Computed values

formula; space group; system; theory; remark; result
Zr2Co2Sn; P4/mbm, No. 127; (101) surface, 11.9 Å slab; DFT (r2SCAN); -; density of states within about 0.2 eV of the Fermi energy 0.799 states/eV per atom
MgSc2Pd3; P4/mmm, No. 123; (110) surface, 9.3 Å slab; r2SCAN+rVV10; -; density of states within about 0.2 eV of the Fermi energy 0.493 states/eV per atom
Zr5TaZn4; P4/mmm, No. 123; (110) surface, 9.4 Å slab; hybrid DFT (HSE06); -; density of states within about 0.2 eV of the Fermi energy 0.681 states/eV per atom
TaWMo2; -; (010) film, about 9 Å thick (on the ordered crystal's own axes); HISS+SOC; -; density of states within about 0.2 eV of the Fermi energy 0.554 states/eV per atom
ZrTa5Nb4; P4/mmm; -; hybrid DFT (HSE06); -; density of states within about 0.2 eV of the Fermi energy 1.120 states/eV per atom
La2SbO2; I4/mmm, No. 139; (101) surface, 11.5 Å slab; DFT (r2SCAN); -; density of states within about 0.2 eV of the Fermi energy 0.099 states/eV per atom
Ta5RhPt4; P4/mmm, No. 123; -; r2SCAN+rVV10+SOC; -; density of states within about 0.2 eV of the Fermi energy 0.603 states/eV per atom
HfZrN2; P63/mmc; (11-20) surface, 6.3 Å film; DFT (r2SCAN); -; density of states within about 0.2 eV of the Fermi energy 0.245 states/eV per atom
Pt3Cu; -; (110) film, about 10 Å thick ({100} on the underlying cubic axes), with Ti for the outermost Pt; hybrid DFT (HSE06); -; "density of states within about 0.2 eV of the Fermi energy 0.452 states/eV per atom; spin polarisation near the Fermi level 15.84 %; largest on-site spin moment 1.270 Bohr magnetons"
FeTaTe3; P21/m; sheet, 2 layers; DFT (LDA); -; "density of states within about 0.2 eV of the Fermi energy 0.454 states/eV per atom; largest on-site spin moment 1.908 Bohr magnetons"
TiIrAu; C2/m; (100) surface, 4.4 Å film; GAM; doubtful; density of states within about 0.2 eV of the Fermi energy 0.659 states/eV per atom
MgCu2In; Fm-3m, No. 225; (110) surface, 11.1 Å slab; DFT (r2SCAN); -; density of states within about 0.2 eV of the Fermi energy 0.285 states/eV per atom
Ti2ZnAl3; -; (100) film, about 8 Å thick (on the ordered crystal's own axes), with Ga for the outermost Al; hybrid DFT (HSE06); -; density of states within about 0.2 eV of the Fermi energy 0.377 states/eV per atom
CaLa2Zn; Immm, No. 71; (001) surface, 12.3 Å slab; N12; -; density of states within about 0.2 eV of the Fermi energy 1.874 states/eV per atom
Ba4AgIn; P4/mmm, No. 123; -; HISS; -; density of states within about 0.2 eV of the Fermi energy 1.030 states/eV per atom
La8CuSn2; P-1; (010) surface, 6.4 Å film; hybrid DFT (HSE06); -; density of states within about 0.2 eV of the Fermi energy 0.518 states/eV per atom
Sr3Al2Ge2; Immm, No. 71; (010) surface, 7.2 Å slab; DFT (r2SCAN); -; density of states within about 0.2 eV of the Fermi energy 0.568 states/eV per atom
RhCu2; P-3m1, No. 164; (0001) surface, 12.5 Å slab; DFT (r2SCAN); -; density of states within about 0.2 eV of the Fermi energy 0.867 states/eV per atom
La2PdAl6; -; film, in (10-10) orientation,, ~10 Å thick, indexed on the ordered crystal's axes, outermost Al replaced by Ga; DFT (r2SCAN); -; density of states within about 0.2 eV of the Fermi energy 0.421 states/eV per atom
LaYFe2CGe2; Cm; (010) surface, 10.0 Å film; DFT (PBEsol); -; "density of states within about 0.2 eV of the Fermi energy 0.764 states/eV per atom; spin polarisation near the Fermi level -8.09 %; largest on-site spin moment 1.091 Bohr magnetons"
SrNiAs2; Cmcm; (100) surface, 8.7 Å film; DFT (r2SCAN); -; density of states within about 0.2 eV of the Fermi energy 0.476 states/eV per atom
Ru2Si; -; film, in (010) orientation,, thickness ≈ 8 Å, Pd substituted for the outermost Ru; DFT (PBEsol); -; density of states within about 0.2 eV of the Fermi energy 0.587 states/eV per atom
ScAuZnAl; F-43m, No. 216; (110) surface, 9.1 Å slab; DFT (PBEsol); -; density of states within about 0.2 eV of the Fermi energy 0.460 states/eV per atom
WPtAu; P4/nmm, No. 129; (100) surface, 6.9 Å slab; HSEsol; -; density of states within about 0.2 eV of the Fermi energy 0.488 states/eV per atom